| Formula | Symmetry | Method | Incompressibility [GPa] |
|---|---|---|---|
| trigonal YNiF$_{7}$ | P312 | r2SCAN+U | 55 |